## monoclinic HfO₂, C–W defect pair (C_{O}–W_{Hf}), charge -1, spin 1/2, on the O site with 4 Hf at a mean 2.20 Å, about C1 symmetry, nucleus: W with 1 C at 1.85 Å and 6 O at 2.00 to 2.71 Å, part of the defect and with the most spin
HSE06 results
remark: transition-metal guests' couplings missed their lab check; much of the isotropic part may be the PAW potential's error; the PAW potential made test molecules' isotropic parts too large; the orbital term is left out, and may be large; the isotropic part lacks core polarization; in a test radical the isotropic part was over 25% off the all-electron value
tungsten-183 principal hyperfine parameter of least magnitude: -176 MHz
principal ¹⁸³W hyperfine coupling constant (second largest in magnitude): -181 MHz
A(¹⁸³W) principal value (largest in magnitude): -281 MHz

## monoclinic ZrO₂ (space group P2₁/c), W-on-Zr substitution (W_{Zr}), charge 0, spin 1, about C1 symmetry, nucleus: W with 7 O at 2.02 to 2.20 Å, part of the defect and with the most spin
HSE06 results
remark: transition-metal guests' couplings missed their lab check; much of the isotropic part may be the PAW potential's error; the PAW potential made test molecules' isotropic parts too large; the orbital term is left out, and may be large; the isotropic part lacks core polarization; in a test radical the isotropic part was over 25% off the all-electron value
tungsten-183 principal hyperfine parameter of least magnitude: -158 MHz
principal ¹⁸³W hyperfine coupling constant (second largest in magnitude): -177 MHz
A(¹⁸³W) principal value (largest in magnitude): -196 MHz

## monoclinic ZnGaInO₄ (space group P2/m), Mg–W defect pair (Mg_{Zn}–W_{In}), Ga and Zn ordered in rows, charge +2, spin 1/2, on the In site with 6 O at a mean 2.19 Å, about C1 symmetry, nucleus: W with 6 O at 1.92 to 2.04 Å, part of the defect and with the most spin
HSE06 results
remark: transition-metal guests' couplings missed their lab check; sensitive to the k-mesh; much of the isotropic part may be the PAW potential's error; the PAW potential made test molecules' isotropic parts too large; the orbital term is left out, and may be large; the isotropic part lacks core polarization; in a test radical the isotropic part was over 25% off the all-electron value
tungsten-183 principal hyperfine parameter of least magnitude: -54.0 MHz
principal ¹⁸³W hyperfine coupling constant (second largest in magnitude): -69.1 MHz
A(¹⁸³W) principal value (largest in magnitude): -161 MHz